Compound & System & Theory & Remark & Segregation energy from the film's middle (negative if favorable) [eV per Dy] \\
\hline
free-standing Hf$_{0.5}$Zr$_{0.5}$O$_2$ slab (parent phase: monoclinic P21/c, orientation: ($\bar{1}$11), cation layers: 6) & Hf and Zr in alternate planes, bare, doped with 2 Dy for Hf and 1 O vacancy per 44 Å² cell, dopants in the second cation layer & LDA on r²SCAN+rVV10 geometries & the same calculation in r2SCAN+rVV10 missed its lab check; includes a move of the O vacancy to the surface & -0.628 \\